Computed values

When the (211) surface of Zn4Te3S [P-43m] is calculated with DFT-r2SCAN, the E_surf is 0.47 J/m2.

We ran DFT-r2SCAN on a (110)-oriented surface of CePtSi2 [#63] and found that its E_surf is 1.37 J/m2.